Computed values

1. aqueous-phase reaction in which peroxyacetic acid oxidizes the Ge-Ge bond of the germanium model cluster Ge(GeH3)F2-GeH3, 3 additional explicit water molecules, 1 M etchant, stepwise oxidation: LC-ωPBE-D3(BJ)/SMD//B3LYP-D4 (remark: this method missed its lab check; in ωB97M-V/SMD it lies below a neighboring minimum, so is no barrier from that side) relative Gibbs energy of TS1 (Ge-O bond forming and H transfer, 25 °C, separated reactants taken as zero) 37.2 kJ mol⁻¹
2. breaking of the silicon-silicon bond in Si(SiH3)2F-SiH3 (a molecular model of silicon) by the F⁻ ion in water, 1 M etchant, 3 more waters treated explicitly, associative channel: r2SCAN-D4/SMD//B3LYP-D4 (remark: this method missed its lab check; no saddle was found, so a constrained structure stands in for it) ΔG‡(TS1) vs. separated reactants (Si–F formation, 25 °C) 32.7 kJ mol⁻¹, Gibbs free energy of TS2 (Si–Si bond cleavage) relative to the separated reactants at 25 °C 71.3 kJ mol⁻¹
3. H2O2 oxidation of the Si–H bond of the Si model cluster SiH(SiH3)2–H in water, 3 additional explicit water molecules, 1 M etchant, stepwise oxidation: ωB97M-V/C-PCM//B3LYP-D4 (remark: this method missed its lab check; in ωB97M-V/SMD it lies below a neighboring minimum, so is no barrier from that side) Gibbs free energy of the first transition state (Si-O bond formation and 2 H transfers) relative to the separated reactants at 25 °C 116.8 kJ mol⁻¹
4. silicon nitride Si-N scission by OH⁻ with N(CH3)4⁺ (aqueous, cluster model SiF3-N(SiH3)2), with 3 extra water molecules treated explicitly, 1 mol L⁻¹ preassembled etchant, via an associative pathway: ωB97M-V/SMD//B3LYP-D4 (remark: this method missed its lab check; no saddle was found, so a constrained structure stands in for it) relative Gibbs energy of TS1 (Si-O bond forming and H transfer, 25 °C, separated reactants taken as zero) 27.4 kJ mol⁻¹
5. Ga-Sb bond breaking by HBr(aq) in GaSb modeled as a GaCl2(H2O)-SbH2 cluster, microsolvated by 3 additional H2O, c(preassociated etchant) = 1 mol/L, entering ligand first adds to the metal center: LC-ωPBE-D3(BJ)/SMD//B3LYP-D4 (remark: this method missed its lab check; includes the metal's uptake of water; the metal may hold too few waters) relative Gibbs free energy of TS1 (Ga-Br bond making, Ga-O bond breaking, 25 °C, separated reactants = 0) 35.5 kJ mol⁻¹, G_rel of the 1st intermediate (intact bond, new metal-bound group other than H2O, T = 25 °C, referenced to separated reactants) -12.8 kJ mol⁻¹, TS2 free energy referenced to the free reactants (H-transfer step, T = 25 °C) 47.7 kJ mol⁻¹, ΔG(IM2) relative to isolated reactants (bond unbroken, new metal-bound group other than H₂O, T = 25 °C) 16.6 kJ mol⁻¹, ΔG‡ for Ga-Sb bond cleavage via TS3 measured from the separated reactants at 25 °C 41.1 kJ mol⁻¹, G(product complex) − G(separated reactants) at 25 °C -19.2 kJ mol⁻¹
6. the aqueous cleavage of the Si-Si bond of Si(OSiH3)(SiH3)(OH)-SiH3 (a cluster model of silicon with oxygen) by HF, 3 further explicit waters, etchant at 1 mol/L, associative path: LC-ωPBE-D3(BJ)/SMD//B3LYP-D4 (remark: this method missed its lab check; in ωB97M-V/SMD it lies below a neighboring minimum, so is no barrier from that side) Gibbs free energy of the first transition state (Si-F bond formation and 2 H transfers) relative to the separated reactants at 25 °C 48.2 kJ mol⁻¹
7. the aqueous cleavage of the Si-N bond of Si(OH)3-NHSi(CH3)3 (a cluster model of SiCN) by acid hydrolysis with H3O⁺, 3 further explicit waters, etchant at 1 mol/L, associative path: PBE0-D3(BJ)/SMD//B3LYP-D4 (remark: this method missed its lab check; the vibrations don't confirm a saddle) ΔG‡(TS1) vs. separated reactants (Si–O formation, 25 °C) 26.9 kJ mol⁻¹
8. aqueous cleavage of the Si-C bond of Si(OH)3-CH2Cl (a cluster model of a low-k film, as made or after a plasma) by water, 3 additional explicit water molecules, pure water, associative mechanism: ωB97M-V/SMD//B3LYP-D4 (remark: this method missed its lab check; in ωB97M-V/SMD it lies below a neighboring minimum, so is no barrier from that side) ΔG‡(TS1) vs. separated reactants (Si–O formation, 25 °C) 53.1 kJ mol⁻¹
9. oxidation by aqueous HO2⁻ of the Si–H bond in silicon modeled as a Si(SiH3)2F–H cluster, 3 additional explicit water molecules, 1 M etchant, stepwise oxidation: PBE0-D3(BJ)/SMD//B3LYP-D4 (remark: this method missed its lab check; no saddle was found, so a constrained structure stands in for it) ΔG‡(TS1) vs. separated reactants (Si–O formation, 25 °C) 21.4 kJ mol⁻¹
10. In-N bond breaking by HCl(aq) in InN modeled as an In(OH)2(H2O)-NHIn(OH)2(H2O) cluster, microsolvated by 3 additional H2O, c(preassociated etchant) = 1 mol/L, entering ligand first adds to the metal center: r2SCAN-D4/SMD//B3LYP-D4 (remark: this method missed its lab check; no saddle was found, so a constrained structure stands in for it; includes the metal's uptake of water; the metal may hold too few waters; forms with a further bridge, which can be much lower, were left out) ΔG‡(TS1) vs. separated reactants (In–Cl formation, 25 °C) -58.9 kJ mol⁻¹
11. aqueous cleavage of the Ge-Si bond of Ge(OSiH3)2(SiH3)-SiH3 (a cluster model of SiGe under its native oxide) by F⁻, 1 M etchant, 3 more waters treated explicitly, associative channel: PBE0-D3(BJ)/SMD//B3LYP-D4 (remark: this method missed its lab check; no saddle was found, so a constrained structure stands in for it) ΔG‡(TS1) vs. separated reactants (Ge–F formation, 25 °C) 51.6 kJ mol⁻¹
12. Si–Si oxidation in SiH2(OH)–SiH3 (Si cluster model) by CH3COOOH(aq), 3 additional explicit water molecules, 1 M etchant, stepwise oxidation: ωB97M-V/C-PCM//B3LYP-D4 (remark: this method missed its lab check; in ωB97M-V/SMD it lies below a neighboring minimum, so is no barrier from that side) Gibbs free energy of the first transition state (Si-O bond formation and 2 H transfers) relative to the separated reactants at 25 °C 77.2 kJ mol⁻¹
13. aqueous cleavage of the Si-O bond of Si(CH3)3-OSiH3 (a cluster model of a low-k organosilicate) by H2O2 (keeping its O-O bond), 1 M etchant, 3 more waters treated explicitly, associative channel: PBE0-D3(BJ)/SMD//B3LYP-D4 (remark: this method missed its lab check; in ωB97M-V/SMD it lies below a neighboring minimum, so is no barrier from that side) Gibbs free energy of the first transition state (Si-O bond formation and 2 H transfers) relative to the separated reactants at 25 °C 135.5 kJ mol⁻¹, Gibbs free energy of TS2 (Si–O bond cleavage with 2 H transfers) relative to the separated reactants at 25 °C 133.2 kJ mol⁻¹
14. the aqueous cleavage of the Si-O bond of Si(CH3)-O at a corner of the cage Si4O6, whose other corners bear H (a cluster model of a low-k organosilicate) by HF with H3O⁺, 3 further explicit waters, etchant at 1 mol/L, its parts already together, associative path: PBE0-D3(BJ)/SMD//B3LYP-D4 (remark: this method missed its lab check; in ωB97M-V/SMD it lies below a neighboring minimum, so is no barrier from that side) Gibbs free energy of the first transition state (Si-F bond formation and 2 H transfers) relative to the separated reactants at 25 °C 68.5 kJ mol⁻¹
15. Ge–H oxidation in GeH(SiH3)F–H (SiGe model cluster) by HO2⁻(aq), 3 additional explicit water molecules, 1 M etchant, stepwise oxidation: DLPNO-CCSD(T)/CBS//B3LYP-D4 plus ωB97M-V/SMD solvation (remark: this method missed its lab check; no saddle was found, so a constrained structure stands in for it) ΔG‡(TS1) vs. separated reactants (Ge–O formation, 25 °C) 19.7 kJ mol⁻¹
16. the aqueous oxidation of the Si-Si bond of SiHF2-SiH3 (a cluster model of silicon) by peracetic acid, 3 further explicit waters, etchant at 1 mol/L, multistep oxidation: PBE0-D3(BJ)/SMD//B3LYP-D4 (remark: this method missed its lab check; in ωB97M-V/SMD it lies below a neighboring minimum, so is no barrier from that side) relative Gibbs energy of TS1 (Si-O bond forming and H transfer, 25 °C, separated reactants taken as zero) 28.3 kJ mol⁻¹